| Crystal | Symmetry | Functional | Near-Fermi-level density of states (DOS, window half-width ≈ 0.2 eV) [states/eV per atom] | Average Fermi velocity [10⁵ m/s] |
|---|---|---|---|---|
| InPt₂Sc | Fm3̄m | TM | 0.442 | 7.434 |
| MnTa | Pm3̄m | vdW-DF | 0.270 | 6.327 |